{"formula": "Ni6Cu5Zn", "sg": "#71", "xc": "r²SCAN", "ΔH_f [eV atom⁻¹]": 0.0}
{"formula": "Sc7Pt2Se2", "sg": "Imm2", "xc": "r²SCAN", "logarithmic derivative of the magnetic moment with respect to volume": 5.86, "bulk modulus [GPa]": 88.7}
{"formula": "Mg2VRh5B2", "sg": "#127", "xc": "r²SCAN", "ΔH_f [eV atom⁻¹]": -0.6}
{"formula": "Fe2TiSi", "sg": "Fm-3m", "xc": "r²SCAN", "shear elastic modulus [GPa]": 171, "Young's modulus [GPa]": 419, "Poisson's ratio": 0.22, "density [g/cm3]": 6.93, "bulk modulus [GPa]": 251, "elastic anisotropy (universal index)": 0.01}
{"formula": "Cs3HgH5", "sg": "#140", "xc": "r²SCAN", "average net Bader charge per Cs atom [e]": 0.79, "average net Bader charge per Hg atom [e]": 0.07, "average net Bader charge per H atom [e]": -0.48}
{"formula": "HfTi4Cu", "sg": "#123", "xc": "r²SCAN", "V_zz at the Hf nucleus [×10²¹ V/m²]": -13.9, "(V_xx − V_yy)/V_zz at the Hf site": 0.00, "abs(C_Q) for Hf [MHz]": 1134, "Hf NQR frequency ν_NQR (highest line) [MHz]": 243, "V_zz at the Cu nucleus [×10²¹ V/m²]": -4.05, "(V_xx − V_yy)/V_zz at the Cu site": 0.00}
{"formula": "ScAuAl", "sg": "Pnma", "xc": "r²SCAN", "abs(C_Q) for Al [MHz]": 7.53, "Al NQR frequency ν_NQR (highest line) [MHz]": 2.26}
{"formula": "Ta6Mo5Mn", "sg": "#71", "xc": "r²SCAN", "largest sphere-integrated spin magnetic moment [μ_B]": 2.95}
{"formula": "Rb3SmY2S6", "sg": "C2/m", "xc": "r2SCAN+rVV10 shifted to the HSE06 gap", "remark": "4f levels left out", "direct absorption onset at α = 1 μm⁻¹ [eV]": 3.84, "computed absorption onset relative to the band gap [eV]": 0.62, "direct absorption onset at α = 10 μm⁻¹ [eV]": 3.91, "α_dir(589 nm) [per μm]": 0.00, "limiting efficiency of a 0.5-micrometre-thick solar cell based on the direct absorption spectrum [%]": 0.2}
{"formula": "Ba2TaAs3", "sg": "#64", "xc": "HSE06", "computed energy band gap [eV]": 0.6}
{"formula": "Ag6Al5", "sg": "#8", "xc": "r²SCAN", "plasma energy ħω_p [eV]": 5.59, "rms electron group velocity at E_F [×10⁵ m/s]": 7.94, "resistivity–mean free path product (ρλ) [×10⁻¹⁶ Ω m²]": 13.6, "minimum plasma frequency [eV]": 4.76, "largest intraband plasma frequency [eV]": 6.25, "resistivity × MFP along the best axis [×10⁻¹⁶ Ω m²]": 11.9}
{"formula": "Fr2WF7", "sg": "C2/c", "xc": "r2SCAN+U", "magnetization M [μB/atom]": 0.1}